DFT (PBEsol) predicts that a ruthenium-on-cobalt substitution (next to 9 Co and 3 Ni) in AlNiCo2 (space group R3m, rhombohedral) (Ru doping level: 6.25%) (remark: doubtful: the k-mesh, or the interpolation on it, may be too coarse) has a spin polarisation near the Fermi level of -33.91 % and a net spin moment of the cell of 22.75 μB.
DFT (PBEsol) predicts that InPtMg2Sr (space group I4mm, tetragonal) (remark: without LO-TO splitting) has a top optical phonon of 270 cm-1.
DFT (PBEsol) predicts that ordered Hf0.75Ti0.25RhSi (space group Pm, monoclinic) has a volume of 15.1 Å³/atom.
DFT (PBEsol) gives a manganese-on-cobalt substitution in AlCo4Fe3 (space group P4/mmm, tetragonal) (on 1 of 16 sublattice sites) a lattice constant a of 3.969 Å, a lattice constant c of 5.624 Å, a mean distance from the doped site to its 14 nearest neighbours of 2.595 Å and a change in volume per atom of -0.016 %.